Simulation summary

With SevenNet-l3i5 (machine-learned potential), we obtain for HfV<sub>3</sub>N<sub>4</sub> (Pm-3m, No. 221) (remark: doubtful: the cell and its end members may not have kept one structure) an alloy formation enthalpy from the Fm-3m parent compounds HfN and VN of 50.24 meV atom⁻¹.